| Formula | Space group | System | Theory | Remark | Result | measured |
|---|---|---|---|---|---|---|
| rhombohedral AlRu$_7$Ti$_6$ | No. 148 | - | r2SCAN meta-GGA | - | shear modulus 118 GPa; Young's modulus 303 GPa | - |
| (001)-oriented monoclinic Hg$_2$Ag$_5$CuPd$_8$ surface | No. 12 | sites: 1 | RPA, on RPBE's structures | - | adsorption energy of O in the RPA 1.37 eV; adsorption energy of OH in the RPA 0.68 eV; adsorption energy of O less that of OH in the RPA 0.69 eV | - |
| orthorhombic Sn$_2$Cu$_2$Co$_3$Hf$_3$Sc$_2$Sb$_3$ | No. 44 | - | r2SCANh | - | net magnetic moment 0.00 μB per atom | - |
| cubic Sn$_4$Fe$_4$NbHf$_3$ | No. 215 | - | r2SCAN meta-GGA | - | density 9.36 g/cm³; cohesive energy 4.89 eV/atom; states at Fermi level 0.30 per eV per atom | - |
| tetragonal Sn$_2$OsCoNb$_2$ | No. 122 | - | r2SCAN meta-GGA | - | density 9.85 g/cm³; energy above competing phases 65 meV/atom; cohesive energy 5.54 eV/atom; states at Fermi level 0.82 per eV per atom | - |
| cubic Bi$_{12}$NaO$_{20}$ | No. 197 | - | r2SCAN meta-GGA | the magnetic order is undecided | largest atomic moment 0.17 μB; magnetisation 0.06 T; size of the spin polarisation at Fermi level 66 %; lead of parallel spins over the best other order 2 meV per magnetic atom | - |
| tetragonal In$_4$K$_5$Br$_9$ | No. 139 | - | r2SCAN+rVV10 | - | volume 35.0 Å³ per atom | - |
| tetragonal HfBaNaSbO$_6$ | No. 134 | - | HSE06 (on a learned potential's structures, which DFT didn't relax again where its forces were small, with any size correction from that potential's own relaxations, and in HSE06's lattice) | - | migration barrier for interstitial Cu along the easiest path, by HSE06 1.83 eV | - |
| (111)-oriented orthorhombic GaNbGe surface | No. 43 | - | r2SCAN meta-GGA | - | surface energy 1.59 J/m² | - |
| (131)-oriented monoclinic Mg$_2$YCa$_2$LiS$_6$ surface | No. 12 | - | r2SCAN+rVV10 | - | surface energy 0.60 J/m² | - |
| orthorhombic TiSc$_3$N$_4$ | No. 65 | - | r2SCAN meta-GGA | - | bulk modulus 234 GPa | - |
| KTaSeS | P63mc | - | HSE06 hybrid DFT | - | calculated least direct gap 1.72 eV; calculated band gap with spin-orbit coupling 1.17 eV | - |
| monoclinic AcBaSiO$_3$N | No. 14 | - | r2SCAN meta-GGA | - | density 6.91 g/cm³; energy above competing phases 14 meV/atom; cohesive energy 6.24 eV/atom | - |
| CsTaTeO6 | P4122 | - | r2SCAN meta-GGA | - | net magnetic moment 0.00 μB per atom | - |
| (11$\bar{2}$)-oriented monoclinic Sr$_{11}$P$_6$O$_2$ surface | No. 5 | - | r2SCAN meta-GGA | may be polar | surface energy 0.51 J/m² | - |
| CuNO3 | Cc | - | r2SCAN+U+rVV10 | - | bulk modulus 33 GPa | - |
| tetragonal HfC$_2$N$_4$ | No. 136 | helium at an interstitial site | r2SCAN meta-GGA | in a cell of 28 atoms | binding energy of one added He atom 0.01 eV; volume that one added He atom takes up -0.5 Å³ | - |
| (0001)-oriented rhombohedral GaTe surface | No. 166 | - | r2SCAN+rVV10 | - | ionization potential 5.10 eV | GaTe (C2/m): ionisation energy 4.95 eV |
| tetragonal TlSc$_2$LaN | No. 123 | - | r2SCAN meta-GGA | - | density 7.01 g/cm³; cohesive energy 4.74 eV/atom; states at Fermi level 0.513 per eV per atom | - |
| cubic Ta$_3$Ti$_5$N$_8$ | No. 229 | - | r2SCAN meta-GGA | - | density 9.32 g/cm³; energy above competing phases 110 meV/atom; cohesive energy 6.96 eV/atom; states at Fermi level 0.39 per eV per atom | - |
| cubic W$_2$PbO$_8$ | No. 198 | - | r2SCAN meta-GGA | - | volume 18.1 Å³ per atom | - |
| Zr6Ni16Ge7 | Fm-3m | - | r2SCAN meta-GGA | - | shear modulus 91 GPa; Young's modulus 236 GPa | - |
| LiCu4Sn | F-43m | - | r2SCAN meta-GGA | - | bulk modulus 107 GPa | - |
| (11$\bar{2}$)-oriented monoclinic GaFe$_3$Mn surface | No. 11 | - | r2SCAN meta-GGA | - | surface energy 1.97 J/m² | - |